DFT results

| Formula | Space group | Case | Functional | Result |
|---|---|---|---|---|
| WMo3N2 | No. 115 | neutral Mo vacancy (V_{Mo}) (site 2 of 3), periodic cell with 24 atoms | r2SCAN meta-GGA | mean density of states in a window of roughly ±0.4 eV centred on EF 0.513 states/eV per atom |
| Pd2Cu3 | No. 12 | neutral Cu vacancy (V_{Cu}) (site 2 of 2), periodic cell with 30 atoms | SG4 | mean density of states in a window of roughly ±0.4 eV centred on EF 0.490 states/eV per atom |
| Zr6PtIn | No. 200 | - | v2-sregTM | mean density of states in a window of roughly ±0.4 eV centred on EF 1.053 states/eV per atom |
| NiCu3 | No. 166 | - | WC | mean density of states in a window of roughly ±0.4 eV centred on EF 0.708 states/eV per atom |
| Ti5NbRu6 | No. 71 | neutral Ti vacancy (V_{Ti}) (site 2 of 3), periodic cell with 24 atoms | r2SCAN+D3(BJ) | mean density of states in a window of roughly ±0.4 eV centred on EF 0.308 states/eV per atom |
| MgScCo4B4 | No. 123 | neutral B-on-Co antisite (B_{Co}), periodic cell with 40 atoms | DFT-LDA | mean density of states in a window of roughly ±0.4 eV centred on EF 0.467 states/eV per atom |
| Pt7Ni | Fm-3m | neutral B interstitial, 32-atom cell | DFT (PBEsol) | mean density of states in a window of roughly ±0.4 eV centred on EF 1.350 states/eV per atom; spin polarization near the Fermi level -19.73 %; highest spin moment of any atom 0.873 μB |
| Ca3Sb2P | No. 173 | - | r2SCAN meta-GGA | mean density of states in a window of roughly ±0.4 eV centred on EF 0.096 states/eV per atom; E_mix (ref. CaP and CaSb, both P-62m) 58.53 meV per atom |